DFT-PBEsol run on (11-20)-oriented wurtzite indium antimonide surface, t_film = 7.0 Å finished: IP = 4.8 eV; vs lab value: InSb (F-43m): ionisation energy = 4.8 eV (photoemission threshold)
r²SCAN+rVV10 run on KCNS [Pbcm], (010) surface, 6.6 Å film finished: IP = 6.4 eV